Calculated properties

Compound; Symmetry; Functional; Result
BaCoF4; I4/mcm; r2SCAN+U; "dNN(Co–F) 1.95 Å; dNN(Ba–F) 2.66 Å"
Ac5Pu2S12; C2/m; r2SCAN+rVV10; net spin moment with SOC 0.95 μB per formula unit
Cr2Pd9Zn; P4/mmm; r²SCAN; "main component Vzz of the EFG tensor at Cr 0.38 ×10²¹ V/m²; ηQ(Cr) 0.00; magnitude of CQ(Cr) 1.38 MHz; max. NQR freq. (Cr) 0.692 MHz; main component Vzz of the EFG tensor at Zn 0.16 ×10²¹ V/m²; ηQ(Zn) 0.00"
Ba5GaAt5; C2/m; r2SCAN+rVV10; E_form -1.35 eV per atom
CsPrP4O12; P21; r²SCAN; "elastic constant C44 34.0 GPa; elastic constant C55 24.6 GPa; elastic constant C66 27.4 GPa; elastic constant C15 2.7 GPa; elastic constant C25 8.5 GPa; elastic constant C35 -0.8 GPa"
ZnBe3O4; I-42m; r2SCAN shifted to the HSE06 gap; "static index of refraction (electronic only) 1.75; electronic part of the relative permittivity (εel) 3.06; optical constant n at 589 nm 1.76; double refraction at long wavelengths 0.003; birefringence value (Δn) at λ = 589 nm 0.004; V-number 73"
Ti2TaNb5; I4/mmm; r²SCAN; "Ti 3d partial density of states at the Fermi level per eV per Ti atom 1.42; Ta 5d partial density of states at the Fermi level per eV per Ta atom 0.97; Nb 4d partial density of states at the Fermi level per eV per Nb atom 1.04"
Ba2AgAuSb2; P-6m2; r2SCAN+rVV10; "total solar absorptance of an opaque surface 58 %; daylight transmittance of a 10 nm film 22 %; spectral extent of optical hyperbolicity 0.00 eV; mean interband ε″ (800–2500 nm) 5.1"